Crystal  Symmetry  System  Functional  Remark  Substitutional energy [eV]
Zr5InPb3  P6_3/mcm, No. 193  In-site Zn (Zn_In), on 1 of 4 sublattice sites  DFT (r2SCAN)  -  -0.2
Ti2PtPdGa2  P-6m2  Ge substituting for Ga (next to 3 Pd, 2 Pt and 6 Ti), 1 in 12  hybrid DFT (HSE06)  -  0.1
HfNbTi3C5  R3m, No. 160  Ti-site Ta (Ta_Ti) (site 3 of 3), on 1 of 12 sublattice sites  PET-OMat-S (machine-learned potential)  -  0.1
Ca6Ag16N  Im-3m, No. 229  Ca-site Cd (Cd_Ca), on 1 of 12 sublattice sites  PET-OMat-S (machine-learned potential)  -  1.2
Rh5PtAl6  C2/m, No. 12  Al-site Ga (Ga_Al) (next to 6 Al, 1 Pt and 7 Rh), on 1 of 18 sublattice sites  DFT (PBEsol)  -  0.8
L12 AuCu3  Pm-3m  Sc substituting for Au, 1 in 8  DFT (r2SCAN)  doubtful  -0.3
Pd3In7  Im-3m, No. 229  Pd-site Sb (Sb_Pd), on 1 of 12 sublattice sites  MACE-MPA-0 (machine-learned potential)  -  1.8
scheelite-type yttrium orthovanadate  -  Y-site In (In_Y), on 1 of 4 sublattice sites  optB88-vdW  doubtful: it includes the strain energy of another functional's geometry  6.8
Hf3Zr3CN3  P1, No. 1  Zr-site Ti (Ti_Zr) (next to 2 C and 4 N), on 1 of 9 sublattice sites  hybrid DFT (HSE06)  doubtful: it includes the strain energy of another functional's geometry  0.6
cubic Laves phase ScIr2  -  Sc-site Hf (Hf_Sc), on 1 of 8 sublattice sites  DFT (PBEsol)  -  0.2
CaH4SeO6  C2/c, No. 15  O-site S (S_O) (next to 2 H and 1 Se), on 1 of 12 sublattice sites  DFT (r2SCAN)  -  2.3
V2IrCoGe2  Pm, No. 6  Ir-site Ni (Ni_Ir) (site 3 of 4), on 1 of 8 sublattice sites  vdW-DF2  doubtful: it includes the strain energy of another functional's geometry  0.8
InAl3P2Sb2  Cmm2  Se substituting for Sb, 1 in 8  AM05  doubtful: it includes the strain energy of another functional's geometry  -0.5
Sn5Ge8C  Cm, No. 8  Sn-site Pb (Pb_Sn) (site 5 of 5), on 1 of 15 sublattice sites  DFT-LDA  doubtful: it includes the strain energy of another functional's geometry  0.5
chalcopyrite zinc tin arsenide  I-42d, No. 122  As-site S (S_As), on 1 of 16 sublattice sites  hybrid DFT (HSE06)  doubtful: it includes the strain energy of another functional's geometry  0.5
SrGa2Te4  Cccm, No. 66  Sr-site Ag (Ag_Sr), on 1 of 4 sublattice sites  DFT (PBEsol)  -  4.4
Ti4Co7Ge6  Im-3m  Hf substituting for Ti, 1 in 8  PET-OMat-S (machine-learned potential)  -  -0.3
La3Fe2Sn7  P2/m, No. 10  La-site Y (Y_La) (next to 4 Fe and 10 Sn), on 1 of 6 sublattice sites  hybrid DFT (HSE06)  doubtful: it includes the strain energy of another functional's geometry  0.8
Ba4LaRu3O12  C2/m, No. 12  Ru-site Mn (Mn_Ru) (site 1 of 2), on 1 of 6 sublattice sites  hybrid DFT (HSE06)  doubtful: it includes the strain energy of another functional's geometry  -2.0
TiPd5Sb  P4/mmm, No. 123  Sb-site Cd (Cd_Sb), on 1 of 4 sublattice sites  DFT-LDA  doubtful: it includes the strain energy of another functional's geometry  0.1
L12 PdCu3  Pm-3m, No. 221  Pd-site Nb (Nb_Pd), on 1 of 8 sublattice sites  optPBE-vdW  -  1.4
chalcopyrite copper indium diselenide  -  Cu-site Au (Au_Cu), on 1 of 8 sublattice sites  DFT-LDA  doubtful: it includes the strain energy of another functional's geometry  0.7
ZrSn2S3Se3  P3m1, No. 156  S-site As (As_S) (site 3 of 3), on 1 of 12 sublattice sites  DFT (r2SCAN)  doubtful: it includes the strain energy of another functional's geometry  2.0
Ta7Ni6  R-3m  W substituting for Ta (15-fold site), 1 in 28  BEEF-vdW  doubtful: it includes the strain energy of another functional's geometry  0.5
Ti2Te3  R-3, No. 148  Te-site I (I_Te), on 1 of 18 sublattice sites  DFT (r2SCAN)  -  0.3
copper germanium sulfide (Cu2GeS3)  Imm2, No. 44  Cu-site Zn (Zn_Cu), on 1 of 10 sublattice sites  DFT (r2SCAN)  -  -0.4
RuSn2  I4/mcm  Au substituting for Sn, 1 in 16  optB88-vdW  doubtful: it includes the strain energy of another functional's geometry  0.5
ordered Cd0.125Zn0.875S0.625Se0.375  P3m1, No. 156  S-site N (N_S) (site 2 of 5), on 1 of 15 sublattice sites  hybrid DFT (HSE06)  doubtful: it includes the strain energy of another functional's geometry  4.5
SrLu2O4  Cmcm  In substituting for Sr, 1 in 4  DFT (PBEsol)  -  4.7
Y4Cu2ZnGa  R-3m, No. 166  Ga-site Pb (Pb_Ga), on 1 of 4 sublattice sites  DFT (r2SCAN)  -  0.1
PbSe2  I4/mcm  Er substituting for Pb, 1 in 8  DFT (r2SCAN)  -  -3.5
Zn2Mo3O8  P6_3mc, No. 186  Zn-site Mn (Mn_Zn) (6-fold site), on 1 of 4 sublattice sites  DFT-LDA  doubtful: it includes the strain energy of another functional's geometry  -0.1